First-principles data

We ran DFT (PBE) on a neutral Cs vacancy (V_Cs) in CsCl-type CsI (in the cesium-rich limit, using a cell of 32 atoms) and found that its defect formation enthalpy ΔHf is 3.75 eV.
When a neutral Sn vacancy (V_Sn) in tetragonal SnBaF₄ (vs. pure elements, 24 atoms/cell) is calculated with rev-vdW-DF2, the defect formation enthalpy ΔHf is 2.38 eV.
We ran DFT (PBEsol) on a neutral Y vacancy (V_Y) in yttrium scandium aluminum nitride (YScAl₂N₄) in P2/m, No. 10 (vs. pure elements, 32 atoms/cell) and found that its defect formation enthalpy ΔHf is 7.98 eV.
We ran DFT-LDA on a neutral single vacancy (V_Ti) in fcc Ti (vs. pure elements, 27 atoms/cell) (remark: doubtful: it includes the strain energy of another functional's geometry) and found that its defect formation enthalpy ΔHf is 2.14 eV. In experiments on Ti (P63/mmc), the vacancy formation energy is 1.27 eV.